{"formula": "Mg(CH5N3)6(BH4)2", "sg": "R-3", "xc": "r2SCAN+rVV10", "bulk elastic modulus [GPa]": 20}
{"formula": "Mo3Y2Si4", "sg": "#14", "xc": "DFT (LDA)", "formation enthalpy [eV atom⁻¹]": -0.75}
{"formula": "CrPSe4", "sg": "#12", "xc": "r2SCAN+rVV10", "exfoliation energy per unit area [meV/Å^2]": 17.81}
{"formula": "Na16Rb8Sb8Se31S", "sg": "#8", "xc": "HSEsol", "atomic volume [Å³/atom]": 31.3}
{"formula": "InGaN2", "sg": "Pmc21", "case": "(120) surface", "xc": "DFT (r2SCAN)", "surface energy [J/m^2]": 1.64}
{"formula": "Sr2InReO6", "sg": "P21/c", "xc": "DFT (r2SCAN)", "total magnetic moment per atom [μ_B/atom]": 0.20}
{"formula": "Zr8ZnN4(210) surface", "sg": "#87", "xc": "DFT-PBEsol", "surface energy [J/m^2]": 1.95}
{"formula": "ZrTlTe2", "sg": "#164", "xc": "DFT (r2SCAN)", "total magnetic moment per atom [μ_B/atom]": 0.00}
{"formula": "BiCaO2Cl", "sg": "#11", "xc": "DFT (r2SCAN)", "density ρ [g/cc]": 5.31, "energy relative to the most stable decomposition products [meV/atom]": -63, "energy of cohesion [eV atom⁻¹]": 4.50}
{"formula": "Au4K3", "sg": "#63", "xc": "DFT (r2SCAN)", "atomic volume [Å³/atom]": 28.9}
{"formula": "La5B2N6(311) surface", "sg": "#12", "xc": "RPBE", "ΔE_O (RPBE) [eV]": -2.275}
{"formula": "NbRuO4", "sg": "#109", "case": "transition: Curie", "xc": "DFT (r2SCAN)", "energy of the spin-disordered state relative to the magnetically ordered state [meV per spin]": 11, "fraction of the local moment magnitude retained in the spin-disordered state [%]": 89, "pressure change ΔP induced by magnetic disorder [GPa]": 0.1}